DFT results

According to r²SCAN+rVV10, monoclinic Tl$_{2}$Sc$_{2}$PaSe$_{6}$ (space group C2/m, #12) has an effective electron mass in the b direction of 2.4 m_e, an electron effective mass at 3° from the a axis of 3.0 m_e and an effective mass of electrons at an angle of 3° to the normal of the ab plane of 5.8 m_e.
According to r²SCAN+rVV10, monoclinic NaUS$_{3}$ (space group P2$_{1}$/m, #11) has an effective electron mass in the b direction of 28 m_e and an effective electron mass at 9° to the [101] direction of 38 m_e.
At the r²SCAN+rVV10 level, PbCPH6Br3 (space group Pm) shows an effective electron mass in the b direction of 0.13 m_e, an effective electron mass at 13° to the [10$\bar{1}$] direction of 0.83 m_e and an effective electron mass at 12° to the [101] direction of 0.90 m_e.
According to r²SCAN+rVV10, monoclinic BePH$_{3}$ (space group C2, #5) has an electron effective mass at 17° from the a axis of 0.64 m_e, an effective electron mass in the b direction of 0.75 m_e and an effective mass of electrons at an angle of 17° to the normal of the ab plane of 0.83 m_e.
At the r2SCAN level, triclinic Ge$_{7}$Si$_{9}$ (space group P1, #1) shows an effective electron mass at 11° to the [101] direction of 0.26 m_e, an electron effective mass at 21° from the a axis of 0.28 m_e and an electron effective mass m* along a direction tilted 15° from the reciprocal axis b* of 0.30 m_e.
At the r2SCAN level, K2Tl2CdF6 (space group C2/m) shows an effective electron mass in the b direction of 0.64 m_e, an electron effective mass at 2° from the a axis of 0.65 m_e and an effective mass of electrons at an angle of 2° to the normal of the ab plane of 0.80 m_e.
According to r2SCAN, LaGdHf2O7 (space group Imma) has an effective electron mass in the b direction of 7.6 m_e, a m$_{e}$*[001] of 12 m_e and a m$_{e}$*[100] of 17 m_e.
At the r²SCAN+U level, V(BF4)2 (space group C2/c) shows an electron effective mass at 3° from the a axis of 4.8 m_e, an effective electron mass in the b direction of 8.2 m_e and an effective mass of electrons at an angle of 3° to the normal of the ab plane of 41 m_e.
At the r²SCAN+rVV10 level, MnPSe3 (space group C2/m) shows an electron effective mass at 4° from the a axis of 0.67 m_e, an effective electron mass in the b direction of 0.73 m_e and an effective mass of electrons at an angle of 4° to the normal of the ab plane of 6.8 m_e.
At the r²SCAN+U level, SrFe(PO4)2 (space group P-1) shows an effective electron mass at 6° to the [111] direction of 4.8 m_e and an electron effective mass at 23° from the a axis of 18 m_e.
According to r²SCAN+rVV10, monoclinic C$_{8}$H$_{12}$I$_{2}$ (space group C2/c, #15) has an effective electron mass in the b direction of 1.6 m_e, an effective electron mass at 5° to the [10$\bar{1}$] direction of 1.7 m_e and an effective electron mass at 4° to the [101] direction of 4.7 m_e.
At the r²SCAN+rVV10 level, monoclinic K$_{6}$Si$_{2}$OS$_{6}$ (space group P2$_{1}$/c, #14) shows an effective electron mass at 8° to the [10$\bar{1}$] direction of 0.37 m_e, an effective electron mass in the b direction of 0.40 m_e and an effective electron mass at 6° to the [101] direction of 0.48 m_e.
At the r2SCAN level, trigonal AgAuF$_{6}$ (space group P312, #149) shows an ab-plane effective electron mass of 1.5 m_e and a m$_{e}$*[001] of 1.8 m_e.
According to r2SCAN, hexagonal CsCr$_{3}$S$_{3}$ (space group P6$_{3}$/m, #176) has an ab-plane effective electron mass of 9.0 m_e and a m$_{e}$*[001] of 0.46 m_e.
At the r²SCAN+rVV10 level, triclinic ZrS$_{4}$Cl$_{6}$ (space group P$\bar{1}$, #2) shows an electron effective mass along a direction 18° from [001] of 10 m_e, an electron effective mass m* along a direction tilted 19° from the reciprocal axis b* of 23 m_e and an electron effective mass at 15° from the a axis of 32 m_e.
At the r²SCAN+U level, tetragonal MnFe$_{2}$F$_{6}$ (space group P4$_{2}$/mnm, #136) shows an ab-plane effective electron mass of 0.55 m_e and a m$_{e}$*[001] of 0.49 m_e.
At the r²SCAN+rVV10 level, triclinic C$_{18}$H$_{22}$N$_{4}$O$_{4}$ (space group P$\bar{1}$, #2) shows an effective mass of electrons at an angle of 19° to the normal of the (100) plane of 2.4 m_e, an electron effective mass at 19° from the b axis of 7.1 m_e and an effective mass of electrons at an angle of 5° to the normal of the ab plane of 19 m_e.
At the r²SCAN+U level, monoclinic Na$_{2}$ZnMnO$_{4}$ (space group P2/m, #10) shows an effective electron mass in the b direction of 0.98 m_e, a [101]-direction electron mass of 1.9 m_e and an effective electron mass at 3° to the [10$\bar{1}$] direction of 23 m_e.
At the r²SCAN+rVV10 level, monoclinic GaSiSe$_{3}$ (space group C2/m, #12) shows an effective electron mass in the b direction of 0.67 m_e, an effective mass of electrons at an angle of 8° to the normal of the ab plane of 0.72 m_e and an electron effective mass at 8° from the a axis of 2.4 m_e.
According to r²SCAN+rVV10, orthorhombic Pu$_{2}$SeS$_{2}$ (space group Immm, #71) has an effective electron mass in the b direction of 15 m_e, a m$_{e}$*[001] of 23 m_e and a m$_{e}$*[100] of 23 m_e.
At the r²SCAN+rVV10 level, triclinic C$_{20}$H$_{18}$F$_{8}$I$_{2}$N$_{4}$O$_{2}$ (space group P$\bar{1}$, #2) shows an electron effective mass at 4° from the a axis of 4.6 m_e and an electron effective mass along a direction 10° from [001] of 8.0 m_e.
At the r2SCAN level, trigonal ZnBeS$_{2}$ (space group P3m1, #156) shows an ab-plane effective electron mass of 0.47 m_e and a m$_{e}$*[001] of 0.69 m_e.
According to r2SCAN, Hf2FePdBi2 (space group I-42d) has an ab-plane effective electron mass of 0.44 m_e and a m$_{e}$*[001] of 0.43 m_e.
At the r2SCAN level, tetragonal RbLiPa$_{2}$S$_{5}$ (space group I4/mcm, #140) shows an ab-plane effective electron mass of 7.7 m_e and a m$_{e}$*[001] of 8.7 m_e.
At the r2SCAN level, monoclinic Cs$_{2}$K$_{2}$IrO$_{6}$ (space group C2/m, #12) shows an effective electron mass at 15° to the [10$\bar{1}$] direction of 3.3 m_e, an effective electron mass at 16° to the [101] direction of 5.7 m_e and an effective electron mass in the b direction of 21 m_e.
At the r2SCAN level, rhombohedral YCuSc$_{4}$S$_{8}$ (space group R3m, #160) shows an ab-plane effective electron mass of 0.73 m_e and a m$_{e}$*[001] of 0.76 m_e.
According to r2SCAN, NaH2AsO4·H2O (space group P212121) has a m$_{e}$*[100] of 0.51 m_e, a m$_{e}$*[001] of 0.52 m_e and an effective electron mass in the b direction of 0.56 m_e.
At the r²SCAN+U level, monoclinic BaMn$_{3}$(P$_{2}$O$_{7}$)$_{2}$ (space group P2$_{1}$/c, #14) shows an electron effective mass at 6° from the a axis of 0.46 m_e, an effective mass of electrons at an angle of 6° to the normal of the ab plane of 0.49 m_e and an effective electron mass in the b direction of 0.52 m_e.
According to r2SCAN, monoclinic Li$_{3}$Sc(BO$_{3}$)$_{2}$ (space group P2$_{1}$/c, #14) has an electron effective mass along a direction 3° from [001] of 1.6 m_e, an effective electron mass in the b direction of 2.5 m_e and an effective mass of electrons at an angle of 3° to the normal of the (100) plane of 4.7 m_e.
According to r2SCAN, KSF5 (space group Cc) has an effective electron mass at 3° to the [10$\bar{1}$] direction of 3.7 m_e, an effective electron mass in the b direction of 7.9 m_e and an effective electron mass at 12° to the [101] direction of 12 m_e.
At the r²SCAN+U level, tetragonal Fr$_{3}$Ni$_{2}$F$_{7}$ (space group I4/mmm, #139) shows an ab-plane effective electron mass of 3.8 m_e.
At the r2SCAN level, trigonal SrIrTeO$_{6}$ (space group P312, #149) shows an ab-plane effective electron mass of 8.9 m_e.